Computed values

crystal; case; functional; on-site force constant of La (softest direction) [eV/Å²]; on-site force constant of La (intermediate direction) [eV/Å²]; on-site force constant of La (stiffest direction) [eV/Å²]
indium mononitride; lanthanum-on-indium substitution, zero net charge; HSE06; 12.4; 14.5; 14.5